Calculated properties

r2SCAN and r2SCAN+rVV10 gives BaSrMgAsP in Cmc21, No. 36 a refractive index for light polarized along the a axis of 2.731, a refractive index for light polarized along the b axis of 2.715 and a n (E ∥ c) of 2.757.

r2SCAN and r2SCAN+rVV10 gives CuGaGeTe4 in I-4, No. 82 an ordinary refractive index of 3.614 and a n (E ∥ c) of 3.585.

r2SCAN and r2SCAN+rVV10 predicts that Zn(NH3)CO3 in Pna21, No. 33 has a refractive index for light polarized along the a axis of 1.601, a refractive index for light polarized along the b axis of 1.582 and a n (E ∥ c) of 1.513.

r2SCAN meta-GGA gives ordered MgTe0.75Se0.25 in R3m, No. 160 an ordinary refractive index of 2.199 and a n (E ∥ c) of 2.197.